Calculated properties

When strontium thorium chloride (SrThCl₆) (No. 148) (+2.25% [112̄0]/[0001] shear strain) is calculated with HSE06+BSE (remark: doubtful: the k-points may have missed a band edge, or a crossing of bands), the first bright exciton energy E_X is 4.916 eV and the BSE refractive index at 589 nm is 1.803.